DFT results

bilayer of H-WSeTe (Se-W-Te from the bottom) sliding from AbA BcB to AbA CaC stacking, sites lettered from the bottom, anions in capitals by r²SCAN+rVV10 (remark: not checked against measurements) => magnitude of the electrostatic potential step across a lone H-WSeTe layer on this lattice 0.748 V, change in the vacuum-to-vacuum electric potential difference, top minus bottom 96.7 mV, 2D ferroelectric polarization (half the magnitude of the out-of-plane dipole change per area on switching) 0.428 pC/m, interlayer binding energy (in AbA BcB stacking) 21.91 meV/Å², sliding barrier out of AbA BcB stacking 19.33 meV per unit cell, sliding barrier per area (out of AbA BcB stacking) 1.910 meV/Å²